Simulation summary

Within PBEsol on rescaled r2SCAN geometries, a free-standing 0.71 nm thick (111) film of Au (space group Fm-3m) (3 atomic layers, 300 K, current along [10-1]) (remark: not checked against measurements) is found to have a ballistic conductance divided by width (Gb/W) of 9.10 G₀/nm, an area-normalized ballistic conductance of 0.998 ×10¹⁵ S/m², a ballistic conductance per unit area normalised by its bulk value of 1.09 and a ratio of electrical conductivity to that of the bulk for a common constant relaxation time of 1.06.
Within DFT (PBEsol), a suspended (110)-oriented film, 0.49 nm in thickness, of Co (space group Fm-3m) (thickness 4 ML, temperature 300 K, current direction [001]) (remark: not checked against measurements) is found to have a ballistic conductance divided by width (Gb/W) of 8.55 G₀/nm, an area-normalized ballistic conductance of 1.35 ×10¹⁵ S/m², a ballistic conductance per unit area normalised by its bulk value of 0.776, a ratio of electrical conductivity to that of the bulk for a common constant relaxation time of 0.825 and a majority-spin fraction of the ballistic conductance of 38 %.
Within PBEsol on rescaled r2SCAN geometries, a suspended (11-20)-oriented film, 0.41 nm in thickness, of Ru (space group P63/mmc) (thickness 3 ML, temperature 300 K, current direction [1-100]) (remark: not checked against measurements; functionals differ widely on its moments) is found to have a G_ball/W (ΔEF = -0.2 eV) of 3.17 G₀/nm, a G_ball/W (ΔEF = -0.1 eV) of 4.45 G₀/nm, a G_ball/W (ΔEF = +0.1 eV) of 6.83 G₀/nm and a G_ball/W (ΔEF = +0.2 eV) of 7.92 G₀/nm.
Within PBEsol + non-self-consistent spin-orbit coupling on rescaled r2SCAN geometries, a suspended (111)-oriented film, 1.11 nm in thickness, of Ir (space group Fm-3m) (thickness: 5 atomic layers, top-side adsorbate: ordered F at 7.8 atoms/nm², temperature: 300 K, transport direction: [10-1]) (remark: not checked against measurements) is found to have a ballistic conductance divided by width (Gb/W) of 19.8 G₀/nm, an area-normalized ballistic conductance of 1.38 ×10¹⁵ S/m², a ballistic conductance per unit area normalised by its bulk value of 0.713, a ratio of electrical conductivity to that of the bulk for a common constant relaxation time of 0.443 and a ballistic conductance relative to the clean film along the same crystal direction of 0.780.
A suspended (100)-oriented film, 0.72 nm in thickness, of NiAl (space group Pm-3m) (5 atomic layers, Al-terminated on both sides, T = 300 K, transport along [011]) was studied in PBEsol on rescaled r2SCAN geometries (remark: not checked against measurements; a slightly lower magnetic state may exist), where its G_ball/W (ΔEF = -0.2 eV) equals 9.35 G₀/nm, its G_ball/W (ΔEF = -0.1 eV) equals 10.4 G₀/nm, its G_ball/W (ΔEF = +0.1 eV) equals 12.6 G₀/nm and its G_ball/W (ΔEF = +0.2 eV) equals 12.8 G₀/nm.
A suspended (110)-oriented film, 1.84 nm in thickness, of CuAl2 (space group I4/mcm) ([001] transport at 300 K, 17-atomic-layer slab with two Al-terminated surfaces, each cleaved 1.35 Å above the underlying Al layer, top side carrying an ordered O adlayer of 4.9 × 10¹⁴ atoms/cm²) was studied in r2SCAN meta-GGA (remark: not checked against measurements), where its G_ball/W (ΔEF = -0.2 eV) equals 14.8 G₀/nm, its G_ball/W (ΔEF = -0.1 eV) equals 14.7 G₀/nm, its G_ball/W (ΔEF = +0.1 eV) equals 15.3 G₀/nm and its G_ball/W (ΔEF = +0.2 eV) equals 15.7 G₀/nm.
A suspended (111)-oriented film, 0.45 nm in thickness, of Pt (space group Fm-3m) (thickness 2 ML, temperature 300 K, current direction [1-21]) was studied in r2SCAN on rescaled PBEsol geometries (remark: not checked against measurements), where its G_ball/W (ΔEF = -0.2 eV) equals 11.2 G₀/nm, its G_ball/W (ΔEF = -0.1 eV) equals 11.7 G₀/nm, its G_ball/W (ΔEF = +0.1 eV) equals 11.5 G₀/nm and its G_ball/W (ΔEF = +0.2 eV) equals 9.25 G₀/nm.
Within r2SCAN on rescaled PBEsol geometries, a suspended (110)-oriented film, 1.2 nm in thickness, of CoAl (space group Pm-3m) (thickness: 6 atomic layers, top-side adsorbate: ordered N at 8.9 atoms/nm², temperature: 300 K, transport direction: [1-10]) (remark: not checked against measurements) is found to have a G_ball/W (ΔEF = -0.2 eV) of 6.42 G₀/nm, a G_ball/W (ΔEF = -0.1 eV) of 6.14 G₀/nm, a G_ball/W (ΔEF = +0.1 eV) of 4.97 G₀/nm and a G_ball/W (ΔEF = +0.2 eV) of 6.69 G₀/nm.
A suspended (110)-oriented film, 0.7 nm in thickness, of Ta (space group Im-3m) (thickness: 3 atomic layers, top-side adsorbate: ordered O at 6.5 atoms/nm², temperature: 300 K, transport direction: [1-1-1]) was studied in RPBE on rescaled r2SCAN geometries (remark: not checked against measurements), where its ballistic conductance divided by width (Gb/W) equals 8.16 G₀/nm, its area-normalized ballistic conductance equals 0.893 ×10¹⁵ S/m², its ballistic conductance per unit area normalised by its bulk value equals 0.528, its ratio of electrical conductivity to that of the bulk for a common constant relaxation time equals 0.304 and its ballistic conductance relative to the clean film along the same crystal direction equals 0.632.
Within RPBE on rescaled r2SCAN geometries, a free-standing 4.95 nm thick (111) film of Al3Sc (space group Pm-3m) (21 atomic layers, 300 K, current along [1-21]) (remark: not checked against measurements) is found to have a G_ball/W (ΔEF = -0.2 eV) of 27.5 G₀/nm, a G_ball/W (ΔEF = -0.1 eV) of 25.7 G₀/nm, a G_ball/W (ΔEF = +0.1 eV) of 24.6 G₀/nm and a G_ball/W (ΔEF = +0.2 eV) of 24.6 G₀/nm.
A suspended (100)-oriented film, 0.72 nm in thickness, of Cu (space group Fm-3m) (thickness: 4 atomic layers, top-side adsorbate: ordered H at 7.8 atoms/nm², temperature: 300 K, transport direction: [001]) was studied in PBEsol on rescaled r2SCAN geometries (remark: not checked against measurements), where its G_ball/W (ΔEF = -0.2 eV) equals 7.09 G₀/nm, its G_ball/W (ΔEF = -0.1 eV) equals 5.83 G₀/nm, its G_ball/W (ΔEF = +0.1 eV) equals 6.39 G₀/nm and its G_ball/W (ΔEF = +0.2 eV) equals 6.11 G₀/nm.
Within RPBE on rescaled r2SCAN geometries, a free-standing 0.62 nm thick (010) film of TiSi2 (space group Fddd) (with a the shortest axis and c the longest, 9 atomic layers, both faces Si-terminated and cut 0.72 Å above the next Ti layer, with 4.9 Cl atoms/nm² adsorbed in an ordered layer on the top face, 300 K, current along [100]) (remark: not checked against measurements) is found to have a G_ball/W (ΔEF = -0.2 eV) of 2.64 G₀/nm, a G_ball/W (ΔEF = -0.1 eV) of 2.73 G₀/nm, a G_ball/W (ΔEF = +0.1 eV) of 2.97 G₀/nm and a G_ball/W (ΔEF = +0.2 eV) of 3.71 G₀/nm.
Within PBEsol on rescaled r2SCAN geometries, a free-standing 1.13 nm thick (110) film of CoSi2 (space group Fm-3m) (6 atomic layers, with 5 O atoms/nm² adsorbed in an ordered layer on the top face, 300 K, current along [001]) (remark: not checked against measurements) is found to have a G_ball/W (ΔEF = -0.2 eV) of 7.14 G₀/nm, a G_ball/W (ΔEF = -0.1 eV) of 6.91 G₀/nm, a G_ball/W (ΔEF = +0.1 eV) of 6.85 G₀/nm and a G_ball/W (ΔEF = +0.2 eV) of 6.15 G₀/nm.
A suspended (111)-oriented film, 0.24 nm in thickness, of Ag (space group Fm-3m) (thickness 1 ML, temperature 300 K, current direction [10-1]) was studied in RPBE on rescaled r2SCAN geometries (remark: not checked against measurements), where its ballistic conductance divided by width (Gb/W) equals 2.94 G₀/nm, its area-normalized ballistic conductance equals 0.938 ×10¹⁵ S/m², its ballistic conductance per unit area normalised by its bulk value equals 1.08 and its ratio of electrical conductivity to that of the bulk for a common constant relaxation time equals 1.13.
Within PBEsol + non-self-consistent spin-orbit coupling on rescaled r2SCAN geometries, a suspended (0001)-oriented film, 0.8 nm in thickness, of MoP (space group P-6m2) (5 atomic layers, Mo-terminated on both sides, ordered H adlayer of 5.5 atoms/nm² on the top surface, T = 300 K, transport along [11-20]) (remark: not checked against measurements; functionals differ widely on its moments) is found to have a ballistic conductance divided by width (Gb/W) of 7.64 G₀/nm, an area-normalized ballistic conductance of 0.750 ×10¹⁵ S/m², a ballistic conductance per unit area normalised by its bulk value of 1.20, a ratio of electrical conductivity to that of the bulk for a common constant relaxation time of 0.443 and a ballistic conductance relative to the clean film along the same crystal direction of 0.742.
Within r2SCAN meta-GGA, a suspended (100)-oriented film, 1.04 nm in thickness, of RuAl (space group Pm-3m) (7 atomic layers, Al-terminated on both sides, ordered H adlayer of 5.6 atoms/nm² on the top surface, T = 300 K, transport along [011]) (remark: not checked against measurements) is found to have a G_ball/W (ΔEF = -0.2 eV) of 12.4 G₀/nm, a G_ball/W (ΔEF = -0.1 eV) of 12.0 G₀/nm, a G_ball/W (ΔEF = +0.1 eV) of 9.31 G₀/nm and a G_ball/W (ΔEF = +0.2 eV) of 8.31 G₀/nm.